Relaxed structures from a DFT study of interstitial N at the threading mixed (a+c) dislocation in GaN (P63mc)

They can include metastable forms and reference structures, such as a clean host or a free molecule. Learned potentials proposed many of the starting structures, and made any amorphous part.

The defect in the dipole's cell (Ga336N337, charge -2, net moment 1 μB), relaxed in r2SCAN:
673
Lattice="19.2073 -19.3712 2.4399 18.9034 19.3712 -3.2153 0 0 10.3674" pbc="T T T"
N 21.727 9.217 -1.765
N 16.99 11.978 -1.848
N 23.353 11.998 -1.78
N 20.193 11.981 -1.741
N 15.553 14.812 -1.733
Ga 13.7 10.144 -1.553
N 18.763 14.763 -1.625
N 21.94 14.763 -1.618
Ga 28.053 7.468 -1.491
Ga 26.463 10.171 -1.359
N 20.628 17.537 -1.411
N 17.453 17.566 -1.41
Ga 16.913 10.103 -1.265
Ga 15.373 12.918 -1.283
Ga 24.928 7.429 -1.192
Ga 23.314 10.16 -1.168
Ga 24.951 12.919 -1.173
Ga 26.636 4.724 -1.122
Ga 18.559 7.344 -1.133
Ga 21.77 7.39 -1.078
Ga 20.13 10.129 -1.136
Ga 18.596 12.892 -1.105
Ga 21.791 12.907 -1.073
Ga 17.185 15.691 -0.952
Ga 20.348 4.614 -0.908
Ga 23.521 4.658 -0.937
Ga 20.378 15.672 -0.914
Ga 28.599 2.105 -0.838
Ga 32.16 1.235 -0.672
Ga 25.449 1.936 -0.71
Ga 19.074 18.449 -0.692
Ga 35.305 0.987 -0.636
Ga 19.14 1.825 -0.619
Ga 22.297 1.875 -0.639
Ga 30.284 -0.552 -0.516
Ga 27.32 -0.769 -0.376
Ga 24.2 -0.874 -0.349
N 7.06 4.641 -0.289
N 32.608 4.843 -0.326
Ga 12.847 0.55 -0.131
Ga 34.159 3.787 -0.121
N 10.326 4.577 -0.132
N 8.851 7.393 -0.08
Ga 9.874 0.844 0.023
Ga 6.722 0.914 0.038
Ga 3.553 0.92 0.057
N 10.52 10.19 0.076
N 31.44 -4.436 0.234
Ga 29.558 -3.57 0.171
N 12.112 7.323 0.203
Ga 16.799 -3.791 0.32
Ga 5.431 3.696 0.26
Ga 8.639 3.667 0.32
N 29.558 4.825 0.311
N 13.676 4.423 0.367
Ga 7.204 6.468 0.442
N 13.736 10.156 0.42
Ga 11.908 3.586 0.533
N 27.995 7.483 0.452
Ga 10.423 6.413 0.622
N 15.339 7.272 0.587
N 26.418 10.191 0.586
Ga 31.326 -6.349 0.729
N 12.214 -4.757 0.739
Ga 31.212 4.115 0.722
N 16.933 10.112 0.7
N 15.389 12.945 0.681
Ga 15.408 -6.575 0.844
N 26.608 4.7 0.82
N 18.578 7.327 0.83
N 24.905 7.426 0.754
N 20.129 10.135 0.821
N 23.292 10.172 0.783
N 24.905 12.951 0.776
N 10.653 -7.421 0.897
N 17.152 4.499 0.942
Ga 29.622 6.621 0.924
N 21.771 7.38 0.876
Ga 12.083 9.197 0.854
N 18.587 12.914 0.854
N 21.763 12.931 0.881
N 23.532 4.633 1.013
Ga 13.669 6.284 1
N 17.14 15.719 1.005
N 20.334 15.705 1.041
Ga 13.855 -9.254 1.086
N 33.497 -1.68 1.051
N 28.632 2.023 1.115
N 20.377 4.584 1.051
Ga 28.031 9.282 1.079
Ga 13.703 12.028 1.083
N 7.561 -7.379 1.247
Ga 13.856 -4.034 1.195
N 25.48 1.891 1.246
Ga 15.287 9.159 1.19
Ga 12.288 -6.57 1.347
N 9.232 -4.659 1.275
Ga 33.15 -3.58 1.27
N 35.338 1.018 1.328
N 32.214 1.315 1.281
N 19.17 1.779 1.34
N 22.327 1.841 1.317
Ga 26.519 6.54 1.325
N 19.023 18.487 1.265
N 30.283 -0.567 1.396
N 16.019 1.621 1.365
Ga 28.222 3.857 1.419
Ga 16.96 6.393 1.41
Ga 18.523 9.193 1.413
Ga 24.893 9.254 1.353
Ga 16.948 11.968 1.37
Ga 15.442 14.786 1.425
Ga 10.702 -9.226 1.514
N 6.169 -4.604 1.506
Ga 23.384 6.487 1.525
Ga 21.73 9.227 1.465
Ga 20.17 11.976 1.486
Ga 23.352 11.995 1.454
N 11.194 -1.98 1.564
N 24.224 -0.913 1.603
N 27.343 -0.832 1.57
Ga 15.639 3.495 1.617
Ga 20.201 6.451 1.555
Ga 18.712 14.743 1.589
Ga 21.912 14.749 1.61
N 8.051 -1.847 1.686
N 14.754 -1.374 1.704
N 17.902 -1.062 1.724
N 21.074 -0.96 1.652
Ga 25.15 3.75 1.677
Ga 9.174 -6.497 1.791
N 4.891 -1.83 1.769
Ga 35.132 -0.864 1.784
N 12.83 0.572 1.8
Ga 18.826 3.653 1.752
Ga 22.009 3.705 1.768
N 34.149 3.86 1.815
Ga 17.4 17.533 1.819
Ga 20.587 17.515 1.815
Ga 10.838 -3.818 1.857
N 23.03 -3.705 1.919
N 26.227 -3.667 1.921
Ga 32.102 -0.6 1.869
N 19.879 -3.746 2.014
N 3.579 0.943 2.013
N 6.743 0.94 1.993
N 9.884 0.881 1.975
Ga 23.962 0.962 2.026
Ga 27.142 1.057 1.951
Ga 30.321 1.433 1.956
N 23.057 -14.723 2.122
N 24.822 -6.455 2.143
Ga 7.773 -3.705 2.142
N 29.475 -3.561 2.106
Ga 17.673 0.825 2.112
Ga 20.804 0.916 2.073
Ga 33.822 2.011 2.105
N 19.893 -14.718 2.195
N 24.822 -11.966 2.242
N 23.273 -9.22 2.249
N 21.631 -6.483 2.179
N 5.455 3.718 2.218
N 21.629 -11.976 2.268
N 26.487 -9.197 2.297
N 28.064 -6.41 2.275
N 16.776 -3.878 2.258
Ga 4.641 -3.689 2.267
Ga 25.859 -1.783 2.327
Ga 29.01 -1.672 2.284
Ga 14.652 0.578 2.255
N 8.665 3.698 2.283
N 16.784 -14.649 2.393
N 18.48 -11.961 2.439
N 20.101 -9.24 2.359
N 18.485 -6.529 2.375
Ga 19.552 -1.881 2.434
Ga 22.706 -1.834 2.362
Ga 12.867 -1.384 2.404
Ga 9.698 -0.999 2.385
N 7.224 6.485 2.402
Ga 19.585 -18.448 2.534
Ga 16.388 -2.032 2.536
Ga 3.34 -0.923 2.5
Ga 6.514 -0.928 2.455
N 11.933 3.594 2.487
N 31.097 3.755 2.53
N 16.953 -9.24 2.629
Ga 24.665 -4.577 2.629
N 10.458 6.431 2.589
Ga 21.465 -15.684 2.728
N 31.359 -6.38 2.673
Ga 21.495 -4.617 2.676
Ga 27.898 -4.504 2.714
Ga 11.553 1.706 2.701
Ga 2.025 1.845 2.741
Ga 8.374 1.82 2.718
Ga 5.198 1.85 2.713
Ga 18.328 -15.674 2.844
Ga 23.22 -12.906 2.848
N 15.354 -11.906 2.766
Ga 23.246 -7.366 2.827
N 15.35 -6.553 2.783
N 12.118 9.196 2.826
Ga 20.062 -12.917 2.945
Ga 21.702 -10.149 2.934
Ga 24.878 -10.122 2.897
Ga 20.098 -7.404 2.949
Ga 26.451 -7.324 2.87
Ga 18.394 -4.676 2.859
Ga 7.086 4.614 2.934
Ga 32.686 4.694 2.902
N 29.569 6.528 2.86
Ga 28.084 -10.118 3.018
N 13.798 -9.225 3.027
N 13.735 -3.776 3.019
N 13.738 6.306 2.976
N 27.986 9.243 3.019
Ga 18.56 -10.157 3.124
Ga 29.685 -7.296 3.123
Ga 10.346 4.533 3.084
Ga 8.846 7.377 3.139
N 13.715 12.072 3.054
Ga 16.94 -12.88 3.188
N 12.213 -11.876 3.224
Ga 16.98 -7.428 3.244
N 33.105 -3.574 3.229
N 15.318 9.171 3.161
N 12.223 -6.517 3.287
Ga 15.324 -4.717 3.339
Ga 31.325 -4.5 3.273
N 26.465 6.498 3.267
N 24.866 9.238 3.299
Ga 10.485 10.188 3.293
N 16.978 11.983 3.335
N 28.125 3.764 3.353
N 16.99 6.377 3.376
Ga 12.082 7.299 3.415
N 18.543 9.191 3.374
N 21.726 9.219 3.418
N 20.186 11.986 3.443
N 23.351 11.998 3.404
N 15.528 14.81 3.407
Ga 15.428 -10.124 3.463
N 10.645 -9.193 3.456
N 20.195 6.429 3.512
N 23.352 6.458 3.475
Ga 13.852 -12.765 3.629
N 15.557 3.514 3.55
N 25.083 3.701 3.623
Ga 13.757 4.425 3.621
Ga 29.764 4.718 3.57
Ga 13.68 10.165 3.625
N 18.754 14.77 3.551
N 21.935 14.766 3.564
Ga 13.849 -7.434 3.685
N 9.113 -6.456 3.734
N 35.065 -0.84 3.737
N 18.783 3.622 3.709
N 21.96 3.664 3.721
Ga 28.071 7.441 3.697
N 10.74 -3.735 3.792
N 32.069 -0.571 3.808
Ga 15.3 7.287 3.797
Ga 26.469 10.161 3.826
N 20.607 17.544 3.772
N 17.397 17.59 3.781
Ga 12.275 -10.094 3.888
N 27.053 1.002 3.905
N 30.223 1.314 3.87
Ga 16.907 10.106 3.917
Ga 15.355 12.921 3.89
Ga 12.359 -4.718 3.985
N 20.747 0.865 4.025
N 23.891 0.908 3.98
N 33.825 2.091 4.044
Ga 18.558 7.346 4.05
Ga 24.933 7.428 3.992
Ga 20.128 10.132 4.047
Ga 23.315 10.16 4.016
Ga 24.952 12.916 4.011
Ga 10.718 -7.407 4.142
N 7.705 -3.656 4.087
N 17.62 0.788 4.061
Ga 26.645 4.724 4.064
Ga 21.77 7.391 4.106
Ga 18.589 12.896 4.078
Ga 21.789 12.908 4.11
N 4.586 -3.65 4.218
N 28.923 -1.733 4.231
N 14.616 0.552 4.188
Ga 17.097 4.553 4.155
Ga 23.523 4.658 4.245
Ga 17.198 15.706 4.226
N 22.646 -1.887 4.315
N 25.794 -1.84 4.279
Ga 33.398 -1.778 4.263
N 12.815 -1.317 4.339
N 9.637 -0.95 4.344
Ga 20.347 4.615 4.276
Ga 20.378 15.676 4.267
N 19.496 -1.937 4.388
N 6.454 -0.883 4.411
Ga 28.577 2.095 4.368
N 19.613 -18.423 4.493
Ga 7.587 -7.382 4.489
Ga 9.261 -4.685 4.519
N 16.384 -2.111 4.486
N 3.286 -0.883 4.455
Ga 32.138 1.301 4.481
Ga 22.293 1.875 4.544
Ga 25.44 1.934 4.467
Ga 19.047 18.456 4.492
N 21.434 -4.661 4.629
N 24.614 -4.615 4.59
Ga 30.295 -0.511 4.627
Ga 35.283 0.967 4.556
Ga 15.985 1.723 4.585
Ga 19.137 1.826 4.564
N 21.485 -15.663 4.682
Ga 6.16 -4.619 4.742
N 27.826 -4.552 4.676
N 11.487 1.782 4.659
N 1.975 1.885 4.696
N 5.151 1.89 4.668
N 8.329 1.866 4.675
N 18.341 -15.647 4.793
N 23.229 -12.891 4.803
N 23.22 -7.384 4.783
N 26.443 -7.342 4.834
N 18.313 -4.736 4.804
Ga 11.145 -2.064 4.798
Ga 24.195 -0.875 4.83
Ga 27.311 -0.772 4.767
N 32.561 4.792 4.83
N 20.057 -12.902 4.895
N 21.686 -10.148 4.885
N 24.881 -10.12 4.856
N 20.049 -7.426 4.896
Ga 8.02 -1.879 4.913
Ga 14.727 -1.281 4.942
Ga 17.877 -0.991 4.946
Ga 21.047 -0.919 4.878
N 7.06 4.644 4.896
N 28.102 -10.123 4.983
Ga 4.859 -1.851 4.997
N 16.915 -12.858 5.129
N 18.524 -10.158 5.069
N 29.694 -7.323 5.091
N 31.054 -4.494 5.115
Ga 22.998 -3.67 5.149
Ga 12.846 0.551 5.053
Ga 34.155 3.8 5.064
N 10.324 4.58 5.052
N 8.854 7.403 5.107
N 16.908 -7.463 5.187
Ga 19.86 -3.704 5.248
Ga 26.178 -3.619 5.152
Ga 29.395 -3.513 5.192
Ga 9.872 0.845 5.207
Ga 3.548 0.92 5.242
Ga 6.719 0.915 5.223
Ga 18.066 -17.509 5.252
N 15.204 -4.808 5.277
N 10.532 10.216 5.267
Ga 19.944 -14.757 5.431
Ga 23.095 -14.751 5.352
N 15.369 -10.149 5.404
Ga 21.629 -6.456 5.411
Ga 24.805 -6.424 5.367
Ga 5.43 3.697 5.445
N 12.113 7.33 5.388
Ga 21.66 -11.988 5.502
Ga 24.837 -11.974 5.469
Ga 23.28 -9.211 5.479
Ga 26.479 -9.187 5.52
Ga 28.027 -6.366 5.489
Ga 16.794 -3.793 5.505
Ga 8.638 3.669 5.504
N 13.671 4.425 5.549
N 29.682 4.711 5.504
Ga 16.852 -14.71 5.629
N 13.778 -12.826 5.561
Ga 20.125 -9.234 5.596
N 13.773 -7.472 5.625
Ga 18.503 -6.503 5.617
Ga 7.207 6.474 5.626
N 28.027 7.445 5.633
N 13.747 10.158 5.598
Ga 18.528 -11.985 5.678
Ga 11.906 3.587 5.716
N 12.213 -10.13 5.827
Ga 10.424 6.417 5.806
N 15.34 7.271 5.769
N 26.431 10.176 5.769
Ga 16.994 -9.259 5.872
Ga 31.244 -6.255 5.884
N 12.212 -4.762 5.923
N 24.916 7.42 5.938
N 16.94 10.106 5.882
N 15.428 12.952 5.86
Ga 15.412 -11.963 6.019
Ga 15.405 -6.58 6.029
Ga 31.297 3.799 6.002
N 26.633 4.693 6.005
N 18.58 7.324 6.013
Ga 12.09 9.205 6.036
N 20.134 10.132 6.004
N 23.298 10.167 5.966
N 18.604 12.912 6.038
N 24.913 12.944 5.959
N 10.654 -7.43 6.081
N 17.152 4.498 6.125
Ga 29.659 6.534 6.084
N 21.775 7.379 6.059
N 21.772 12.928 6.064
N 33.387 -1.698 6.232
N 20.378 4.584 6.234
N 23.534 4.637 6.195
Ga 13.669 6.285 6.183
N 17.234 15.728 6.183
N 20.368 15.707 6.222
Ga 13.853 -9.264 6.272
N 31.99 1.914 6.274
N 28.622 1.999 6.319
Ga 28.046 9.253 6.256
Ga 13.74 12.024 6.253
N 7.562 -7.386 6.432
Ga 13.853 -4.038 6.38
N 25.452 1.91 6.422
Ga 15.294 9.155 6.372
N 19.05 18.496 6.446
Ga 12.288 -11.929 6.473
Ga 12.287 -6.575 6.532
N 9.231 -4.662 6.459
N 35.242 1.049 6.519
N 16.017 1.62 6.549
N 19.166 1.779 6.523
N 22.319 1.843 6.5
Ga 26.535 6.533 6.507
Ga 24.9 9.249 6.536
Ga 33.318 -3.549 6.628
N 30.259 -0.49 6.552
Ga 28.261 3.843 6.593
Ga 16.962 6.392 6.593
Ga 18.529 9.189 6.597
Ga 21.735 9.225 6.649
Ga 16.969 11.957 6.552
Ga 23.359 11.99 6.637
Ga 10.707 -9.236 6.7
N 6.167 -4.606 6.689
N 11.192 -1.981 6.748
N 27.245 -0.762 6.709
Ga 20.204 6.45 6.738
Ga 23.389 6.489 6.708
Ga 20.182 11.97 6.669
Ga 15.615 14.76 6.683
N 21.067 -0.96 6.835
N 24.202 -0.907 6.784
Ga 15.641 3.494 6.803
Ga 18.769 14.738 6.782
Ga 21.933 14.745 6.795
N 8.048 -1.848 6.87
N 14.752 -1.375 6.888
N 17.899 -1.063 6.907
Ga 18.827 3.653 6.935
Ga 25.155 3.762 6.859
Ga 9.175 -6.501 6.975
Ga 10.837 -3.82 7.04
N 4.884 -1.828 6.952
Ga 35.036 -0.833 6.953
N 12.829 0.572 6.984
Ga 22.011 3.707 6.951
N 34.135 3.915 7.013
Ga 17.442 17.542 6.994
Ga 20.607 17.516 6.998
N 23.035 -3.703 7.107
N 26.244 -3.641 7.12
N 29.373 -3.312 7.113
Ga 27.099 1.105 7.136
N 18.015 -17.466 7.209
N 19.879 -3.748 7.199
N 3.566 0.944 7.198
N 6.738 0.94 7.177
N 9.882 0.881 7.158
Ga 23.949 0.969 7.21
Ga 30.339 1.358 7.151
N 23.056 -14.722 7.307
N 24.832 -6.446 7.327
Ga 7.773 -3.706 7.325
Ga 31.695 -1.435 7.288
Ga 17.671 0.824 7.296
Ga 20.799 0.916 7.257
Ga 33.706 2.073 7.267
N 19.891 -14.72 7.38
N 24.825 -11.959 7.427
N 23.276 -9.216 7.434
N 21.634 -6.482 7.362
N 16.776 -3.88 7.443
Ga 4.64 -3.689 7.449
Ga 14.651 0.577 7.438
N 5.452 3.718 7.402
N 21.629 -11.975 7.453
N 20.101 -9.24 7.543
N 26.498 -9.178 7.483
N 28.095 -6.355 7.461
Ga 22.696 -1.833 7.547
Ga 25.827 -1.765 7.518
Ga 28.853 -1.491 7.451
N 8.664 3.698 7.466
N 16.785 -14.648 7.571
N 18.479 -11.961 7.622
N 18.484 -6.532 7.559
Ga 19.548 -1.882 7.619
Ga 12.866 -1.385 7.587
Ga 9.696 -0.999 7.568
Ga 6.511 -0.928 7.638
N 7.227 6.489 7.586
Ga 19.577 -18.454 7.721
N 30.748 -3.173 7.673
Ga 16.386 -2.034 7.72
Ga 3.331 -0.922 7.683
N 11.932 3.593 7.671
N 16.947 -9.247 7.813
Ga 24.681 -4.57 7.816
N 10.459 6.432 7.773
Ga 21.463 -15.685 7.912
N 31.413 -6.307 7.895
Ga 21.499 -4.617 7.861
Ga 27.952 -4.445 7.907
Ga 11.551 1.706 7.885
Ga 2.009 1.846 7.924
Ga 8.372 1.82 7.902
Ga 5.192 1.851 7.896
N 31.072 3.882 7.875
Ga 18.322 -15.68 8.027
Ga 23.222 -12.903 8.032
N 15.342 -11.924 7.956
Ga 23.254 -7.361 8.01
Ga 26.474 -7.299 8.048
N 15.349 -6.557 7.967
Ga 18.395 -4.678 8.043
N 29.544 6.583 8.024
N 12.129 9.195 8.009
Ga 20.061 -12.918 8.128
Ga 21.705 -10.147 8.117
Ga 24.886 -10.112 8.08
Ga 20.1 -7.404 8.132
Ga 7.085 4.615 8.117
Ga 32.664 4.777 8.098
Ga 28.094 -10.103 8.201
N 13.794 -9.232 8.211
N 13.735 -3.78 8.202
N 13.74 6.303 8.16
N 27.978 9.262 8.198
N 13.771 12.032 8.225
Ga 18.559 -10.158 8.307
Ga 29.728 -7.255 8.297
Ga 10.345 4.533 8.267
Ga 8.85 7.381 8.322
N 15.331 9.158 8.344
Ga 16.938 -12.881 8.372
N 12.214 -11.889 8.407
Ga 16.978 -7.433 8.427
N 12.222 -6.521 8.471
Ga 15.324 -4.72 8.523
N 28.114 3.766 8.532
N 26.461 6.5 8.453
N 24.865 9.239 8.482
Ga 10.5 10.19 8.475
Ga 15.42 -10.138 8.645
N 10.649 -9.202 8.639
N 33.377 -3.526 8.552
N 16.994 6.372 8.56
Ga 12.084 7.296 8.598
N 18.547 9.187 8.558
Ga 31.653 -4.478 8.677
N 15.559 3.512 8.736
Ga 29.701 4.801 8.745
N 20.195 6.427 8.695
N 23.35 6.458 8.658
Ga 13.828 -12.828 8.794
N 25.077 3.701 8.806
Ga 13.759 4.423 8.806
Ga 13.848 -7.441 8.868
N 9.116 -6.46 8.917
N 35.127 -0.8 8.902
N 18.785 3.62 8.893
N 21.959 3.663 8.904
N 10.742 -3.738 8.975
N 32.063 -0.647 9.014
Ga 15.305 7.279 8.982
Ga 12.275 -10.111 9.073
N 27.063 1.011 9.096
N 30.266 1.301 9.092
Ga 12.36 -4.722 9.168
N 17.622 0.787 9.245
N 20.751 0.865 9.21
N 23.898 0.91 9.166
N 33.798 2.085 9.227
Ga 10.72 -7.415 9.325
N 7.711 -3.658 9.27
Ga 17.099 4.55 9.34
N 4.6 -3.652 9.4
N 28.892 -1.706 9.4
N 14.618 0.551 9.371
N 22.652 -1.886 9.5
N 25.804 -1.83 9.471
Ga 33.52 -1.712 9.481
N 12.818 -1.318 9.523
N 9.64 -0.951 9.527
N 19.501 -1.936 9.573
N 3.298 -0.882 9.638
N 6.46 -0.884 9.594
N 19.579 -18.416 9.679
Ga 7.594 -7.392 9.671
Ga 9.264 -4.689 9.703
N 16.387 -2.11 9.67
N 21.45 -4.658 9.812
N 24.655 -4.609 9.775
Ga 15.987 1.721 9.769
N 11.489 1.781 9.843
N 21.479 -15.663 9.865
Ga 6.169 -4.624 9.925
N 27.966 -4.532 9.873
N 1.981 1.887 9.878
N 5.154 1.889 9.851
N 8.332 1.865 9.858
N 18.328 -15.642 9.976
N 23.231 -12.889 9.987
N 24.887 -10.115 10.038
N 23.231 -7.378 9.966
N 26.466 -7.33 10.013
N 18.32 -4.733 9.987
Ga 11.147 -2.066 9.981
N 20.058 -12.9 10.078
N 21.691 -10.146 10.068
N 20.056 -7.422 10.079
Ga 8.025 -1.881 10.097
Ga 14.729 -1.281 10.125
Ga 17.881 -0.991 10.13
Ga 21.051 -0.919 10.063
N 28.113 -10.111 10.167
Ga 4.868 -1.852 10.18
N 16.921 -12.844 10.315
N 18.529 -10.151 10.252
N 29.743 -7.292 10.27
Ga 23.02 -3.669 10.331
Ga 26.235 -3.612 10.33
Ga 18.021 -17.501 10.431
N 16.914 -7.455 10.369
Ga 19.869 -3.703 10.43
Ga 23.092 -14.751 10.535
N 15.208 -4.804 10.461
Ga 19.938 -14.757 10.613
N 15.375 -10.128 10.585
Ga 21.636 -6.454 10.594
Ga 24.819 -6.421 10.553
N 13.781 -12.773 10.735
Ga 21.661 -11.987 10.685
Ga 24.838 -11.972 10.651
Ga 23.285 -9.208 10.662
Ga 26.485 -9.182 10.703
Ga 28.055 -6.375 10.679
Ga 16.847 -14.693 10.817
Ga 20.13 -9.23 10.78
N 13.776 -7.464 10.808
Ga 18.508 -6.499 10.799
Ga 18.533 -11.978 10.862
N 12.212 -10.109 11.012
Ga 17.001 -9.249 11.054
Ga 15.418 -11.94 11.19
Ga 12.276 -11.909 11.646
N 18.025 -17.452 12.385
